Computed values

Compound & System & Theory & Remark & per-bond log10 TST rate (rate in s⁻¹) for 1 M preassociated etchant at T = 80 °C \\
\hline
silicon nitride wet-etch step in which aqueous HF with HCl breaks the Si-N bond of the model cluster Si(NH2)(OH)2-NH2 & 3 further explicit waters, etchant at 1 mol/L, its parts already together, associative path & LC-ωPBE-D3(BJ)/SMD//B3LYP-D4 & this method missed its lab check; the change with temperature is unreliable; ωB97M-V's Si-N barriers are far below those from measured etch rates & 6.3 \\